Relaxed structures from a DFT study of K on Al's site in YAl3N4 (Cm)

They can include metastable forms and reference structures, such as a clean host or a free molecule. Learned potentials proposed many of the starting structures, and made any amorphous part.

A periodic cell (Al53KN72Y18, atomic moments summing to 1.4 μB), relaxed in r2SCAN with forces of up to 0.10 eV/Å left:
144
Lattice="-6.4205 -3.2708 -10.0826 -5.9223 -11.4476 0.0128 -11.8446 6.5415 0.0256" pbc="T T T"
Y -12.366 -8.181 -10.058
Y -12.333 -1.622 -10.053
Y -24.162 -8.173 -10.035
Y -18.277 -3.277 -10.046
N -18.497 -8.151 -8.889
N -15.195 -10.172 -8.786
N -15.136 -6.103 -8.793
N -12.226 -13.059 -8.732
N -12.126 -9.811 -8.729
N -12.103 -6.532 -8.748
N -18.082 -4.913 -8.687
N -12.19 -3.28 -8.724
N -18.1 -1.637 -8.715
N -12.173 0.01 -8.698
N -18.142 1.617 -8.721
N -21.485 -8.174 -8.554
N -9.485 -8.189 -8.605
N -21.35 -4.923 -8.573
N -9.509 -4.921 -8.608
N -15.421 -3.204 -8.596
N -9.532 -1.716 -8.618
N -15.444 0.021 -8.598
Al -10.532 -13.071 -7.981
Al -10.451 -9.821 -7.994
Al -10.43 -6.551 -7.996
Al -16.397 -4.771 -7.97
Al -10.482 -3.302 -7.986
Al -16.402 -1.592 -7.973
Al -10.429 -0.053 -8.034
Al -16.451 1.634 -7.968
K -16.269 -8.077 -7.857
Al -13.646 -9.891 -7.676
Al -19.729 -8.169 -7.602
Al -13.5 -6.468 -7.581
Al -19.588 -4.924 -7.596
Al -7.762 -4.915 -7.63
Al -13.654 -3.244 -7.605
Al -19.58 -1.644 -7.602
Al -7.777 -1.649 -7.636
Al -13.667 0.022 -7.61
N -13.587 -8.171 -6.693
N -7.639 -3.282 -6.651
N -13.546 -11.472 -6.61
N -7.643 -6.554 -6.645
N -19.498 -6.527 -6.568
N -13.518 -4.865 -6.598
N -19.451 -3.278 -6.625
N -13.543 -1.621 -6.626
N -13.593 1.633 -6.586
N -11.057 -9.817 -6.125
N -11.084 -6.543 -6.134
N -16.959 -4.919 -6.092
N -11.044 -3.267 -6.11
N -16.974 -1.629 -6.107
N -5.154 -1.639 -6.13
N -11.058 0.015 -6.105
N -17.012 1.628 -6.108
Al -11.946 -11.449 -5.601
N -17.231 -8.178 -5.557
Al -11.952 -8.192 -5.629
Al -6.038 -6.547 -5.614
Al -11.922 -4.888 -5.57
Al -17.854 -3.264 -5.581
Al -6.038 -3.274 -5.627
Al -11.934 -1.634 -5.603
Al -12.051 1.54 -5.476
Al -17.966 -6.448 -5.449
Y -9.124 -9.843 -5.059
Y -15.047 -8.187 -5.006
Y -9.152 -6.548 -5.048
Y -15.028 -4.915 -5.005
Y -9.118 -3.261 -5.031
Y -15.047 -1.631 -5.022
Y -3.255 -1.645 -5.019
Y -9.128 0.016 -5.036
Y -15.113 1.621 -4.994
N -8.99 -11.451 -3.672
N -8.995 -8.201 -3.736
N -14.909 -6.565 -3.672
N -8.982 -4.911 -3.709
N -14.919 -3.269 -3.679
N -8.986 -1.616 -3.691
N -8.987 1.646 -3.668
N -14.918 3.257 -3.656
N -12.251 -8.184 -3.589
N -6.321 -6.554 -3.591
N -12.245 -4.907 -3.556
N -18.151 -3.291 -3.568
N -6.316 -3.269 -3.585
N -12.249 -1.637 -3.555
N -14.928 -0.016 -3.649
N -6.308 0.009 -3.588
N -18.185 -6.515 -3.463
N -12.273 1.591 -3.475
Al -7.28 -8.211 -2.994
Al -7.278 -4.919 -2.966
Al -7.261 -1.612 -2.987
Al -7.298 -11.436 -2.912
Al -13.199 -6.553 -2.93
Al -13.219 -3.269 -2.934
Al -13.238 -0.028 -2.89
Al -7.272 1.64 -2.941
Al -13.225 3.262 -2.903
Al -10.462 -8.192 -2.599
Al -10.457 -4.92 -2.586
Al -4.554 -3.278 -2.57
Al -10.476 -1.627 -2.588
Al -4.554 0.002 -2.586
Al -10.476 1.629 -2.555
Al -16.379 -6.539 -2.532
Al -16.383 -3.28 -2.544
Al -16.416 -0.018 -2.546
N -10.363 -9.818 -1.592
N -10.332 -6.556 -1.634
N -16.241 -4.912 -1.56
N -4.448 -4.917 -1.589
N -10.332 -3.275 -1.627
N -16.305 -1.646 -1.553
N -4.427 -1.634 -1.599
N -10.35 -0.005 -1.572
N -10.35 3.264 -1.582
N -7.847 -8.247 -1.187
N -13.773 -6.562 -1.079
N -7.852 -4.911 -1.105
N -13.806 -3.249 -1.085
N -7.824 -1.587 -1.142
N -1.919 -0.015 -1.073
N -7.836 1.646 -1.075
N -13.792 -0.017 -1.035
N -13.794 3.256 -1.049
Al -8.692 -3.225 -0.708
Al -8.736 -9.836 -0.576
Al -8.714 -6.624 -0.61
Al -2.829 -4.919 -0.559
Al -2.813 -1.641 -0.561
Al -8.725 0.023 -0.576
Al -8.733 3.275 -0.56
Al -14.615 -4.91 -0.503
Al -14.693 -1.643 -0.529
Y -5.998 -8.161 0.006
Y -11.835 -6.558 0.001
Y -11.877 -3.232 -0.029
Y -5.927 -1.633 0.001
Y -11.859 3.264 0.016

A periodic cell (Al53KN72Y18, charge +2), relaxed in r2SCAN with forces of up to 0.14 eV/Å left:
144
Lattice="-6.4205 -3.2708 -10.0826 -5.9223 -11.4476 0.0128 -11.8446 6.5415 0.0256" pbc="T T T"
Y -12.377 -11.439 -10.05
Y -12.355 -4.914 -10.057
Y -12.345 -1.584 -10.069
Y -18.268 -6.574 -9.928
Y -18.129 -9.647 -9.781
K -15.264 -7.228 -8.775
N -12.164 -13.082 -8.721
N -15.203 -10.045 -8.75
N -12.122 -9.79 -8.723
N -12.029 -6.552 -8.745
N -18.13 -4.866 -8.702
N -12.169 -3.261 -8.733
N -18.072 -1.653 -8.723
N -12.136 0.036 -8.694
N -18.074 1.624 -8.722
N -21.329 -8.176 -8.578
N -9.435 -8.192 -8.619
N -21.357 -4.889 -8.593
N -9.457 -4.899 -8.615
N -15.431 -3.256 -8.553
N -9.491 -1.681 -8.605
N -15.408 0.005 -8.619
N -17.831 -8.076 -8.25
Al -10.296 -6.549 -8.077
Al -10.447 -9.801 -7.982
Al -10.452 -3.273 -7.995
Al -16.381 -1.54 -7.977
Al -10.373 0.005 -8.005
Al -16.372 1.638 -7.978
Al -22.304 -6.532 -7.95
Al -16.721 -4.35 -7.725
Al -13.635 -9.873 -7.647
Al -19.672 -4.862 -7.595
Al -7.705 -4.897 -7.635
Al -13.627 -3.281 -7.601
Al -19.551 -1.633 -7.595
Al -7.736 -1.645 -7.636
Al -13.668 -0.014 -7.623
Al -19.632 -8.152 -7.486
N -17.088 -7.534 -7.117
Al -12.785 -6.557 -7.121
N -13.547 -11.474 -6.589
N -13.45 -8.214 -6.6
N -19.587 -6.456 -6.608
N -7.664 -6.535 -6.623
N -13.453 -4.896 -6.581
N -7.604 -3.275 -6.649
N -19.443 -3.242 -6.597
N -13.524 -1.646 -6.64
N -13.618 1.586 -6.626
N -11 -9.855 -6.096
N -11.149 -6.546 -6.113
N -10.993 -3.25 -6.088
N -16.96 -1.604 -6.107
N -5.117 -1.648 -6.13
N -11.003 -0.009 -6.094
N -16.987 1.629 -6.123
N -17.001 -4.762 -5.966
N -17.368 -8.205 -5.797
Al -5.993 -3.273 -5.652
Al -11.916 -11.468 -5.615
Al -17.952 -6.443 -5.616
Al -11.917 -1.625 -5.622
Al -17.864 0.006 -5.601
Al -11.905 -4.784 -5.464
Al -17.889 -3.172 -5.455
Al -12.038 1.514 -5.533
Al -11.925 -8.33 -5.445
Y -15.218 -8.219 -5.25
Y -9.09 -9.798 -5.003
Y -9.182 -6.482 -5.015
Y -15.005 -4.951 -4.994
Y -9.059 -3.275 -5.029
Y -15.019 -1.673 -5.015
Y -3.231 -1.618 -4.978
Y -9.095 -0.086 -4.963
Y -15.095 1.618 -4.994
N -8.992 1.67 -3.782
N -9.016 -8.11 -3.694
N -14.909 -6.672 -3.739
N -14.925 -0.038 -3.675
N -14.907 3.252 -3.655
N -8.981 -11.414 -3.643
N -6.29 -6.58 -3.612
N -9 -4.848 -3.574
N -14.891 -3.308 -3.647
N -6.3 -3.283 -3.585
N -12.279 -1.636 -3.587
N -6.298 0.029 -3.602
N -12.198 -8.212 -3.503
N -18.186 -6.495 -3.498
N -12.272 -4.934 -3.543
N -18.175 -3.244 -3.514
N -8.954 -1.767 -3.515
N -12.265 1.599 -3.522
Al -7.29 -8.183 -2.953
Al -7.172 -5.005 -3.003
Al -7.133 -1.567 -2.984
Al -7.306 1.655 -2.965
Al -13.224 -6.62 -2.902
Al -19.125 -4.903 -2.88
Al -13.204 -3.279 -2.879
Al -13.238 0.001 -2.928
Al -13.198 3.28 -2.941
Al -16.395 -6.567 -2.6
Al -4.524 -3.284 -2.565
Al -10.611 -1.611 -2.606
Al -4.528 0.026 -2.555
Al -10.457 1.66 -2.617
Al -10.461 -8.179 -2.512
Al -10.593 -4.987 -2.549
Al -16.382 -3.29 -2.543
Al -16.373 -0.045 -2.541
Al -8.671 -3.258 -1.733
N -10.334 -9.816 -1.552
N -16.217 -4.94 -1.588
N -4.436 -4.933 -1.597
N -10.507 -3.286 -1.623
N -4.44 -1.634 -1.594
N -10.356 0.001 -1.636
N -10.317 3.265 -1.594
N -10.392 -6.552 -1.505
N -16.273 -1.668 -1.545
N -7.82 -4.895 -1.181
N -7.833 -8.218 -1.147
N -7.814 -1.661 -1.138
N -13.793 -0.016 -1.071
N -1.905 -0.006 -1.062
N -7.854 1.608 -1.102
N -13.774 3.262 -1.062
N -13.658 -6.547 -1.008
N -13.722 -3.274 -1.008
Al -8.704 -6.611 -0.588
Al -2.795 -1.631 -0.579
Al -8.734 -0.029 -0.644
Al -14.653 1.627 -0.559
Al -8.698 3.283 -0.567
Al -8.715 -9.828 -0.541
Al -14.617 -4.938 -0.546
Al -14.665 -1.648 -0.521
Y -17.723 -4.906 0.029
Y -5.933 -4.908 0.001
Y -11.866 0.021 -0.039
Y -11.83 3.275 0.002

A periodic cell (Al53KN72Y18, charge +4), relaxed in r2SCAN:
144
Lattice="-6.4205 -3.2708 -10.0826 -5.9223 -11.4476 0.0128 -11.8446 6.5415 0.0256" pbc="T T T"
Y -12.4 -11.43 -10.063
Y -12.366 -4.911 -10.059
Y -12.349 -1.585 -10.05
Y -18.292 -6.612 -9.987
Y -18.171 -9.669 -9.865
N -15.248 -9.989 -8.753
K -15.207 -7.081 -8.822
N -12.19 -13.08 -8.739
N -12.144 -9.788 -8.72
N -12.044 -6.553 -8.741
N -18.119 -4.953 -8.704
N -12.176 -3.26 -8.733
N -18.069 -1.69 -8.717
N -12.154 0.087 -8.7
N -18.087 1.616 -8.731
N -21.317 -8.164 -8.569
N -9.445 -8.197 -8.62
N -21.357 -4.897 -8.583
N -9.468 -4.895 -8.62
N -9.515 -1.655 -8.61
N -15.415 0.013 -8.61
N -15.439 -3.258 -8.543
N -17.946 -8.06 -8.17
Al -10.304 -6.548 -8.078
Al -10.502 -13.051 -7.988
Al -10.465 -9.797 -7.984
Al -10.458 -3.265 -7.997
Al -16.377 -1.549 -7.974
Al -10.38 0.033 -8.012
Al -16.401 1.623 -7.978
Al -16.748 -4.322 -7.724
Al -13.659 -9.849 -7.649
Al -19.673 -4.886 -7.588
Al -7.721 -4.905 -7.642
Al -13.63 -3.274 -7.599
Al -19.561 -1.649 -7.599
Al -7.756 -1.637 -7.642
Al -13.684 0.001 -7.619
Al -19.771 -8.155 -7.393
N -17.025 -7.995 -7.28
Al -12.782 -6.545 -7.111
N -7.626 -3.277 -6.668
N -13.524 -1.625 -6.65
N -13.578 -11.458 -6.601
N -13.467 -8.195 -6.577
N -7.671 -6.551 -6.632
N -13.458 -4.886 -6.578
N -19.422 -3.271 -6.608
N -13.629 1.604 -6.589
N -19.563 -6.469 -6.538
N -5.162 -1.64 -6.155
N -11.008 -9.849 -6.1
N -11.146 -6.535 -6.11
N -10.999 -3.222 -6.088
N -16.958 -1.63 -6.104
N -11.023 0.054 -6.092
N -17.008 1.623 -6.133
N -17.353 -8.13 -5.965
N -17.016 -4.842 -5.98
Al -6.021 -3.275 -5.668
Al -11.945 -11.449 -5.628
Al -11.925 -1.601 -5.627
Al -17.877 -0.011 -5.607
Al -11.906 -4.765 -5.471
Al -17.89 -3.187 -5.452
Al -12.083 1.517 -5.485
Al -11.916 -8.318 -5.443
Al -18.036 -6.365 -5.408
Y -15.17 -8.211 -5.184
Y -9.09 -9.786 -5.022
Y -9.179 -6.463 -5.014
Y -14.999 -4.943 -4.992
Y -9.066 -3.264 -5.032
Y -15.013 -1.66 -5.013
Y -3.32 -1.599 -4.965
Y -9.105 -0.078 -4.962
Y -15.145 1.619 -4.968
N -8.999 1.67 -3.758
N -9.027 -8.104 -3.706
N -14.914 -6.655 -3.721
N -14.908 -3.301 -3.651
N -14.928 -0.032 -3.665
N -14.921 3.272 -3.658
N -8.992 -11.398 -3.649
N -6.299 -6.58 -3.618
N -12.288 -4.922 -3.55
N -9.008 -4.822 -3.555
N -6.308 -3.28 -3.597
N -12.29 -1.616 -3.594
N -6.306 0.035 -3.609
N -12.213 -8.204 -3.507
N -18.186 -6.513 -3.487
N -18.183 -3.255 -3.516
N -8.968 -1.755 -3.518
N -12.265 1.636 -3.533
Al -7.305 -8.175 -2.957
Al -7.17 -5 -3.003
Al -7.14 -1.559 -2.986
Al -7.299 1.652 -2.953
Al -7.31 -11.42 -2.891
Al -13.218 -6.609 -2.909
Al -13.216 -3.263 -2.898
Al -13.245 0.007 -2.921
Al -13.234 3.278 -2.911
Al -16.378 -6.561 -2.562
Al -10.614 -4.975 -2.571
Al -4.542 -3.278 -2.559
Al -10.62 -1.591 -2.613
Al -4.542 0.038 -2.552
Al -10.457 1.668 -2.589
Al -10.471 -8.181 -2.528
Al -16.394 -3.281 -2.542
Al -16.385 -0.044 -2.539
Al -8.686 -3.261 -1.779
N -10.358 -9.804 -1.553
N -16.231 -4.932 -1.579
N -4.443 -4.929 -1.604
N -10.531 -3.271 -1.628
N -4.455 -1.626 -1.6
N -10.376 0.012 -1.627
N -10.328 3.275 -1.576
N -10.418 -6.543 -1.521
N -16.283 -1.663 -1.543
N -7.861 -8.2 -1.15
N -7.833 -4.883 -1.177
N -7.83 -1.667 -1.144
N -13.794 -0.009 -1.068
N -1.931 0.002 -1.066
N -7.859 1.609 -1.091
N -13.787 3.267 -1.057
N -13.666 -6.543 -1.01
N -13.734 -3.266 -1.018
Al -8.718 -6.582 -0.596
Al -14.64 -4.927 -0.553
Al -2.821 -4.914 -0.579
Al -2.816 -1.627 -0.574
Al -8.74 -0.032 -0.646
Al -8.709 3.275 -0.554
Al -8.737 -9.812 -0.544
Al -14.681 -1.637 -0.522
Y -17.757 -4.911 0.026
Y -5.936 -4.905 -0.002
Y -11.877 -0.016 -0.024
Y -11.848 3.248 0.018

A periodic cell (Al53KN72Y18, charge -1, atomic moments summing to 0.7 μB), relaxed in r2SCAN:
144
Lattice="-6.4205 -3.2708 -10.0826 -5.9223 -11.4476 0.0128 -11.8446 6.5415 0.0256" pbc="T T T"
Y -12.436 -11.439 -10.065
Y -24.165 -8.175 -10.025
Y -12.37 -8.18 -10.049
Y -18.288 -3.273 -10.047
Y -12.342 -1.628 -10.045
N -18.577 -8.147 -8.961
N -15.18 -10.188 -8.795
N -12.099 -6.528 -8.752
N -15.117 -6.075 -8.81
N -12.227 -13.061 -8.721
N -12.121 -9.815 -8.729
N -18.081 -4.917 -8.696
N -12.191 -3.283 -8.721
N -18.103 -1.633 -8.711
N -12.169 0.012 -8.698
N -18.143 1.614 -8.71
N -9.487 -8.19 -8.596
N -21.347 -4.93 -8.566
N -9.51 -4.92 -8.597
N -15.422 -3.2 -8.595
N -9.532 -1.719 -8.612
N -15.445 0.023 -8.593
N -21.499 -8.174 -8.546
Al -10.531 -13.075 -7.971
Al -10.449 -9.828 -7.988
K -16.286 -8.05 -7.989
Al -10.432 -6.551 -7.991
Al -16.399 -4.769 -7.968
Al -10.487 -3.3 -7.98
Al -16.403 -1.59 -7.972
Al -10.428 -0.047 -8.028
Al -16.448 1.635 -7.958
Al -13.649 -9.884 -7.675
Al -19.724 -8.172 -7.598
Al -13.505 -6.47 -7.587
Al -19.573 -4.939 -7.582
Al -7.761 -4.913 -7.622
Al -13.657 -3.244 -7.6
Al -19.578 -1.644 -7.593
Al -7.778 -1.645 -7.626
Al -13.656 0.031 -7.598
N -13.581 -8.168 -6.715
N -13.542 -11.469 -6.604
N -7.643 -6.552 -6.636
N -19.492 -6.539 -6.566
N -13.518 -4.866 -6.599
N -19.454 -3.28 -6.625
N -7.631 -3.28 -6.642
N -13.545 -1.621 -6.624
N -13.589 1.639 -6.591
N -11.058 -9.816 -6.12
N -11.083 -6.539 -6.13
N -16.967 -4.919 -6.096
N -11.048 -3.264 -6.106
N -16.981 -1.63 -6.105
N -5.145 -1.637 -6.116
N -11.062 0.013 -6.106
N -17 1.626 -6.092
Al -11.944 -11.449 -5.592
N -17.127 -8.187 -5.636
Al -11.965 -8.19 -5.633
Al -6.035 -6.547 -5.606
Al -11.927 -4.885 -5.567
Al -17.856 -3.279 -5.579
Al -6.026 -3.273 -5.615
Al -11.936 -1.619 -5.601
Al -17.911 -6.553 -5.46
Al -11.997 1.632 -5.496
Y -9.124 -9.843 -5.056
Y -15.075 -8.191 -5.019
Y -9.153 -6.548 -5.043
Y -15.045 -4.925 -5.014
Y -9.121 -3.257 -5.033
Y -15.053 -1.639 -5.021
Y -3.23 -1.644 -5.011
Y -9.139 0.023 -5.04
Y -15.083 1.618 -4.986
N -9.003 -11.442 -3.663
N -9 -8.201 -3.733
N -14.925 -6.554 -3.667
N -8.985 -4.907 -3.708
N -14.936 -3.279 -3.682
N -8.995 -1.614 -3.695
N -9.002 1.631 -3.657
N -12.253 -8.184 -3.582
N -6.331 -6.553 -3.585
N -12.253 -4.91 -3.554
N -18.16 -3.292 -3.563
N -6.323 -3.266 -3.579
N -14.947 -0.03 -3.642
N -6.313 0.015 -3.581
N -14.927 3.257 -3.647
N -12.262 -1.643 -3.549
N -12.307 1.575 -3.454
N -18.213 -6.504 -3.441
Al -7.284 -8.216 -2.997
Al -7.283 -4.917 -2.962
Al -7.27 -1.604 -2.991
Al -7.304 -11.446 -2.908
Al -13.223 -6.558 -2.934
Al -13.236 -3.272 -2.94
Al -13.25 -0.024 -2.887
Al -7.292 1.645 -2.941
Al -13.222 3.26 -2.901
Al -10.469 -8.191 -2.601
Al -10.463 -4.918 -2.588
Al -4.56 -3.277 -2.565
Al -10.486 -1.625 -2.591
Al -4.564 0.007 -2.581
Al -10.51 1.629 -2.571
Al -16.404 -6.542 -2.542
Al -16.391 -3.289 -2.535
Al -16.428 -0.022 -2.543
N -10.37 -9.813 -1.583
N -10.328 -6.553 -1.638
N -4.459 -4.919 -1.584
N -10.33 -3.276 -1.63
N -4.434 -1.631 -1.591
N -10.364 -0.01 -1.569
N -10.366 3.259 -1.578
N -16.246 -4.916 -1.546
N -16.324 -1.648 -1.545
N -7.851 -8.252 -1.192
N -7.829 -1.576 -1.15
N -13.784 -6.573 -1.08
N -7.854 -4.908 -1.103
N -13.83 -3.242 -1.096
N -1.926 -0.011 -1.062
N -7.84 1.646 -1.068
N -13.809 -0.021 -1.027
N -13.809 3.256 -1.038
Al -8.691 -3.214 -0.711
Al -8.741 -9.836 -0.571
Al -8.715 -6.631 -0.611
Al -2.839 -4.92 -0.554
Al -2.818 -1.638 -0.555
Al -8.738 0.028 -0.581
Al -8.748 3.271 -0.563
Al -14.608 -4.915 -0.488
Al -14.709 -1.642 -0.524
Y -11.9 -3.217 -0.057
Y -11.846 -6.564 -0.014
Y -5.942 -1.631 0.002
Y -11.87 3.266 0.019

A periodic cell (Al53KN72Y18, charge +1, atomic moments summing to 0.7 μB), relaxed in r2SCAN with forces of up to 0.12 eV/Å left:
144
Lattice="-6.4205 -3.2708 -10.0826 -5.9223 -11.4476 0.0128 -11.8446 6.5415 0.0256" pbc="T T T"
Y -12.331 -8.169 -10.054
Y -18.267 -9.68 -9.82
Y -18.235 -6.672 -9.789
N -15.103 -10.375 -8.792
N -15.082 -5.986 -8.788
N -12.198 -3.253 -8.753
N -12.193 -13.093 -8.742
N -12.128 -9.812 -8.738
N -12.108 -6.531 -8.726
N -18.102 -4.92 -8.701
N -18.134 -1.654 -8.75
N -15.469 0.007 -8.653
N -12.205 0.017 -8.737
N -18.12 1.625 -8.738
N -21.373 -8.177 -8.594
N -9.498 -8.179 -8.627
N -21.37 -4.889 -8.608
N -9.502 -4.931 -8.628
N -15.441 -3.147 -8.642
N -9.514 -1.754 -8.638
K -15.673 -8.184 -8.399
Al -10.455 -9.794 -8
N -18.01 -8.186 -8.007
Al -22.341 -6.516 -7.957
Al -10.433 -6.548 -7.988
Al -16.342 -4.764 -8.015
Al -10.489 -3.326 -8.002
Al -16.435 -1.597 -8.003
Al -10.454 -0.154 -8.033
Al -16.427 1.617 -7.978
Al -13.531 -9.952 -7.583
Al -13.524 -6.398 -7.582
Al -7.754 -4.921 -7.644
Al -19.661 -4.848 -7.627
Al -13.671 -3.242 -7.632
Al -7.751 -1.689 -7.638
Al -19.604 -1.628 -7.627
Al -13.751 -0.043 -7.642
Al -19.791 -8.177 -7.431
N -13.647 -8.176 -6.656
N -13.536 -11.534 -6.588
N -7.666 -6.552 -6.642
N -19.656 -6.439 -6.612
N -13.518 -4.822 -6.562
N -7.645 -3.303 -6.647
N -19.491 -3.249 -6.628
N -13.551 -1.634 -6.638
N -13.754 1.54 -6.614
N -17.445 -8.181 -6.511
N -16.965 -4.891 -6.155
N -11.074 -0.01 -6.177
N -11.108 -9.809 -6.132
N -11.099 -6.541 -6.113
N -11.027 -3.274 -6.118
N -5.155 -1.654 -6.141
N -16.976 -1.622 -6.125
N -17.026 1.62 -6.129
Al -18.01 -6.441 -5.698
Al -12.101 1.54 -5.702
Al -11.946 -11.469 -5.582
Al -12.006 -8.169 -5.584
Al -6.051 -6.553 -5.627
Al -17.87 -3.254 -5.618
Al -6.043 -3.286 -5.636
Al -11.938 -1.658 -5.614
Al -11.926 -4.877 -5.543
Y -15.365 -8.152 -5.233
Y -9.16 -0.007 -5.05
Y -9.167 -9.787 -5.049
Y -9.168 -6.518 -5.017
Y -15.048 -4.902 -4.996
Y -9.115 -3.294 -5.009
Y -15.043 -1.666 -5.02
Y -3.288 -1.616 -4.981
Y -15.167 1.598 -4.95
N -14.896 -6.641 -3.763
N -9.015 1.743 -3.836
N -8.996 -11.401 -3.676
N -9.014 -8.156 -3.686
N -9.014 -1.639 -3.692
N -14.921 3.263 -3.659
N -12.21 -8.165 -3.556
N -18.151 -6.553 -3.643
N -6.319 -6.551 -3.575
N -9.023 -4.912 -3.608
N -18.138 -3.285 -3.594
N -14.868 -3.282 -3.63
N -6.33 -3.274 -3.585
N -12.229 -1.644 -3.565
N -14.911 -0.053 -3.65
N -6.323 0.025 -3.607
N -12.237 1.642 -3.648
N -12.225 -4.911 -3.515
Al -7.271 -8.209 -3.004
Al -19.121 -4.905 -2.954
Al -7.272 -1.598 -3.005
Al -7.314 1.696 -3.03
Al -13.204 3.263 -2.977
Al -13.194 -6.57 -2.937
Al -7.291 -4.914 -2.923
Al -13.165 -3.276 -2.873
Al -13.196 -0.017 -2.948
Al -16.375 -6.555 -2.622
Al -16.382 -3.279 -2.57
Al -4.56 -3.275 -2.572
Al -10.493 -1.631 -2.569
Al -4.563 0.014 -2.582
Al -10.456 1.673 -2.645
Al -10.49 -8.174 -2.548
Al -10.495 -4.907 -2.485
Al -16.394 -0.037 -2.54
N -10.349 0.05 -1.654
N -10.349 -9.821 -1.581
N -16.233 -4.934 -1.615
N -4.434 -4.924 -1.606
N -16.259 -1.672 -1.552
N -4.442 -1.633 -1.603
N -10.344 3.289 -1.633
N -10.408 -6.557 -1.455
N -10.412 -3.24 -1.466
N -7.813 -8.276 -1.182
N -7.824 -1.534 -1.193
N -7.865 1.68 -1.166
N -13.755 -0.005 -1.076
N -1.898 -0.043 -1.122
N -13.762 3.255 -1.098
N -13.701 -6.531 -1.037
N -7.876 -4.904 -1.028
N -13.677 -3.282 -0.978
Al -8.689 -6.683 -0.653
Al -8.724 -9.872 -0.593
Al -14.636 -4.909 -0.569
Al -8.691 -3.123 -0.646
Al -2.81 -1.657 -0.59
Al -8.733 0.064 -0.634
Al -14.647 1.625 -0.564
Al -8.731 3.298 -0.598
Al -14.634 -1.648 -0.535
Y -5.948 -8.177 0.007
Y -17.741 -4.916 0.008
Y -5.963 -1.635 0.006
Y -11.822 -0.028 -0.019
Y -5.958 1.656 -0.04
Y -11.838 3.263 -0.012

A periodic cell (Al53KN72Y18, charge +3, atomic moments summing to 0.7 μB), relaxed in r2SCAN with forces of up to 0.13 eV/Å left:
144
Lattice="-6.4205 -3.2708 -10.0826 -5.9223 -11.4476 0.0128 -11.8446 6.5415 0.0256" pbc="T T T"
Y -12.378 -4.922 -10.056
Y -12.36 -1.594 -10.052
Y -12.404 -11.437 -10.05
Y -18.287 -6.603 -9.95
Y -18.175 -9.675 -9.847
N -15.22 -10.027 -8.761
K -15.221 -7.138 -8.83
N -12.183 -13.086 -8.728
N -12.136 -9.793 -8.713
N -12.046 -6.555 -8.735
N -18.133 -4.914 -8.693
N -12.181 -3.271 -8.727
N -18.078 -1.673 -8.71
N -12.152 0.055 -8.695
N -18.084 1.619 -8.719
N -21.314 -8.17 -8.565
N -9.448 -8.199 -8.611
N -21.358 -4.899 -8.576
N -9.47 -4.901 -8.609
N -9.514 -1.671 -8.602
N -15.417 0.003 -8.609
N -15.444 -3.266 -8.538
N -17.936 -8.082 -8.253
Al -10.309 -6.552 -8.068
Al -10.46 -9.806 -7.976
Al -22.331 -6.526 -7.954
Al -10.463 -3.272 -7.991
Al -16.385 -1.553 -7.967
Al -10.383 0.025 -8.011
Al -16.386 1.63 -7.973
Al -16.738 -4.356 -7.715
Al -13.656 -9.863 -7.646
Al -19.673 -4.883 -7.574
Al -7.719 -4.907 -7.632
Al -13.636 -3.28 -7.593
Al -19.564 -1.645 -7.588
Al -7.754 -1.645 -7.636
Al -13.679 -0.005 -7.613
Al -19.691 -8.151 -7.422
N -16.998 -7.869 -7.265
Al -12.791 -6.554 -7.107
N -7.626 -3.282 -6.655
N -13.574 -11.47 -6.595
N -13.47 -8.207 -6.578
N -7.676 -6.548 -6.617
N -13.464 -4.894 -6.574
N -19.435 -3.26 -6.595
N -13.527 -1.637 -6.643
N -13.639 1.591 -6.592
N -19.574 -6.457 -6.533
N -11.014 -9.856 -6.091
N -11.152 -6.542 -6.106
N -11.008 -3.233 -6.084
N -16.963 -1.629 -6.096
N -5.162 -1.649 -6.145
N -11.026 0.041 -6.092
N -17.008 1.618 -6.126
N -17.022 -4.831 -5.963
N -17.391 -8.126 -5.918
Al -6.019 -3.283 -5.659
Al -11.946 -11.461 -5.621
Al -6.031 -6.553 -5.625
Al -11.928 -1.603 -5.619
Al -11.914 -4.775 -5.465
Al -12.071 1.545 -5.509
Al -11.93 -8.328 -5.437
Al -18.027 -6.4 -5.418
Al -17.896 -3.191 -5.447
Y -15.22 -8.209 -5.228
Y -9.098 -9.792 -5.009
Y -9.189 -6.467 -5.004
Y -15.007 -4.95 -4.987
Y -9.076 -3.265 -5.028
Y -15.016 -1.663 -5.007
Y -3.309 -1.611 -4.963
Y -9.112 -0.073 -4.965
Y -15.136 1.619 -4.97
N -9.012 1.683 -3.771
N -9.029 -8.106 -3.698
N -14.925 -6.671 -3.731
N -14.93 -0.035 -3.659
N -8.997 -11.407 -3.638
N -6.299 -6.586 -3.611
N -9.006 -4.821 -3.551
N -14.91 -3.306 -3.643
N -6.309 -3.283 -3.59
N -12.292 -1.624 -3.586
N -6.312 0.032 -3.602
N -14.923 3.266 -3.647
N -12.214 -8.21 -3.499
N -18.196 -6.508 -3.467
N -12.292 -4.93 -3.545
N -18.187 -3.258 -3.509
N -8.972 -1.749 -3.528
N -12.273 1.628 -3.524
Al -7.304 -8.185 -2.954
Al -7.169 -5.006 -2.999
Al -7.149 -1.564 -2.987
Al -7.317 1.654 -2.958
Al -7.311 -11.433 -2.883
Al -13.234 -6.62 -2.908
Al -13.219 -3.27 -2.884
Al -13.244 0.006 -2.917
Al -13.231 3.276 -2.908
Al -16.387 -6.566 -2.565
Al -10.617 -4.979 -2.559
Al -4.542 -3.281 -2.551
Al -10.621 -1.603 -2.609
Al -10.47 1.667 -2.597
Al -10.474 -8.181 -2.518
Al -16.395 -3.286 -2.532
Al -16.383 -0.048 -2.533
Al -4.547 0.033 -2.547
Al -8.686 -3.28 -1.769
N -16.231 -4.938 -1.574
N -4.445 -4.933 -1.595
N -10.524 -3.279 -1.625
N -4.46 -1.629 -1.587
N -10.376 0.006 -1.629
N -10.33 3.268 -1.574
N -10.358 -9.809 -1.546
N -10.409 -6.547 -1.52
N -16.286 -1.666 -1.533
N -7.858 -8.215 -1.151
N -7.824 -4.897 -1.176
N -7.835 -1.675 -1.148
N -13.797 -0.014 -1.06
N -1.934 -0.006 -1.054
N -7.868 1.601 -1.095
N -13.679 -6.55 -1.014
N -13.737 -3.272 -1.009
N -13.791 3.264 -1.048
Al -8.717 -6.6 -0.594
Al -2.82 -4.917 -0.573
Al -2.821 -1.632 -0.564
Al -8.747 -0.039 -0.649
Al -8.712 3.272 -0.553
Al -8.737 -9.821 -0.537
Al -14.635 -4.931 -0.542
Al -14.679 -1.644 -0.511
Y -17.752 -4.911 0.03
Y -5.937 -4.911 0.007
Y -11.877 0 -0.02
Y -11.848 3.256 0.022
